DFT results

formula; symmetry; system; method; remark; result
YRhGe; Pnma; neutral H at an interstitial site, 24 atoms/cell; r²SCAN; -; maximum atomic displacement in the host lattice 0.102 Å
Ba4IrO6; R-3c; -; r²SCAN; -; maximum local spin moment 0.511 μ_B
mullite-type Bi2Al4O9; -; Al-site Co (6-fold site), sublattice concentration 1/8; HSE; -; "unit cell dimension a 7.729 Å; cell length b 8.098 Å; lattice parameter c 5.701 Å; average distance from the dopant site to its 6 nearest neighbors 1.917 Å; ΔV/V (per-atom volumes) -0.345 %"
MgCd3S3Se; P1; Cd-site Bi (next to 3 S and 1 Se), sublattice concentration 1/12; GGA-PBEsol; doubtful: the moment doesn't fit the electron count, so bands are partly filled on this k-mesh; "net magnetic moment of the simulation cell (spin only) 0.833 μ_B; maximum local spin moment 0.210 μ_B"
LaNbPO; P4/nmm; (1 0 0) face, 12.0 Å thick film; r²SCAN; -; density of states N(E) averaged over approximately EF ± 0.2 eV 0.369 states/eV per atom
YSc5P6; C2/m; -; GGA-PBEsol; -; average volume per atom 18.7 Å³ per atom
V2CoNiSi2; R-3m; -; GGA-PBEsol; -; lowest ω_opt(Γ) (< 0 if imaginary) 168.1 1/cm
Ba2CaLa3Ge3Sn3; C2; -; SevenNet-0 (machine-learned potential); -; bulk modulus B 38 GPa
Sc4SbS3; P63/mmc; Sb-site Pb, sublattice concentration 1/6; SevenNet-0 (machine-learned potential); -; energy of substitution 0.78 eV
NbRu2NiAl2; Amm2; (0 1 0) face, 4.2 Å thick film; r²SCAN; -; density of states N(E) averaged over approximately EF ± 0.2 eV 0.683 states/eV per atom
Ti4GaGeN2; P-6m2; Ga-site Pb, sublattice concentration 1/4; r²SCAN; -; "unit cell dimension a 3.024 Å; lattice parameter c 13.19 Å; average distance from the dopant site to its 12 nearest neighbors 2.939 Å; ΔV/V (per-atom volumes) 1.931 %"
Cu2HfSe3; P21/m; 2D sheet, layer count 1; r2SCAN+D3(BJ); -; heat of formation -0.71 eV/atom